AsSbSe3, isolated sheet by HSE06 hybrid DFT (remark: doubtful) → CBM depth below vacuum 4.47 eV
Sc3Y2N5 (space group R-3m) by PET-OMAD-S (machine-learned potential) (remark: without LO-TO splitting) → ω_max(Γ) 621 cm⁻¹
ordered Ba0.5Sr0.5Zr0.5Ti0.5O3 (space group Pmm2), ε = -2.4% along [001], all other strain components zero by DFT (PBEsol) → mean nearest-neighbour distance 2.136 Å, shortest center-to-vertex distance in the O coordination polyhedron 1.937 Å, maximum first-shell O–neighbour separation r_max 2.056 Å
PdPtSi2 (space group Pmn21), -3% uniaxial deformation along [010] by DFT (PBEsol) → near-Fermi-level density of states (DOS, window half-width ≈ 0.2 eV) 0.235 states/eV per atom, strain energy per atom 9.029 meV/atom, uniaxial normal stress (compression negative) -6.691 GPa
Al2Fe2SrO7 (space group C2/c) by PBE+U → largest on-site spin moment 4.220 μB
TiTaGeSi3 (space group C222), -1.5% biaxial strain in the (010) plane by PET-OMat-S (machine-learned potential) → strain energy per atom 8.681 meV/atom, mean biaxial stress (tension positive) -6.401 GPa
NbTaSe5 (space group Pm) by SevenNet-0 (machine-learned potential) → atomic volume 29.6 A^3/atom
ordered AgGaSe0.5S0.5Te, isolated sheet by DFT (PBEsol) (remark: doubtful) → work function φ 4.93 eV
SrCuOSe (space group Cmcm) by DFT (PBEsol) → lowest optical-branch frequency at the BZ center (negative for an imaginary mode) 34.34 cm⁻¹
B2 AlRh by DFT (PBEsol) → elastic constant C44 120.4 GPa, Poisson's ratio (Hill) 0.297, polycrystalline P-wave velocity 6.498 km/s, transverse acoustic velocity v_T in polycrystalline form 3.492 km/s, elastic Debye temperature θ_D 491.9 K, direction-averaged Drude plasma frequency 4.855 eV
TaHf3Si8 (space group C222) by PET-OMat-S (machine-learned potential) → Voigt–Reuss–Hill shear modulus 99.69 GPa, Hill-averaged Young's modulus 243.6 GPa, Poisson's ratio (Hill) 0.222, polycrystalline P-wave velocity 5.820 km/s, transverse acoustic velocity v_T in polycrystalline form 3.479 km/s, elastic Debye temperature θ_D 456.7 K
HgBa2CoO4 (space group P4/mmm), +1.5% uniaxial strain along [100] by DFT (PBE) → net spin moment 0.23 μB per atom
Al3In3N5P (space group P3m1), (0001) biaxial strain, ε = +0.75% by r2SCAN meta-GGA → lattice parameter a 3.466 Å, unit cell dimension c 16.81 Å, mass density 4.998 g/cm^3, mean nearest-neighbour distance 2.007 Å, shortest center-to-vertex distance in the N coordination polyhedron 1.859 Å, maximum first-shell N–neighbour separation r_max 2.195 Å
Al5In3P2As2Sb4 (space group Cm), +1.6% biaxial strain in the (010) plane by PET-OMAD-S (machine-learned potential) → strain energy per atom 4.456 meV/atom, mean biaxial stress (tension positive) 1.658 GPa
ordered Hf0.5Zr0.5Se2 (space group I-4m2), +2.25% biaxial strain parallel to (001), zero out-of-plane strain by DFT (PBEsol) → mean nearest-neighbour distance 2.631 Å, shortest center-to-vertex distance in the Hf coordination polyhedron 2.616 Å, maximum first-shell Hf–neighbour separation r_max 2.695 Å
Ga6Al2NAs7 (space group P3m1) by GFN1-xTB (tight binding) (remark: without LO-TO splitting) → ω_max(Γ) 558 cm⁻¹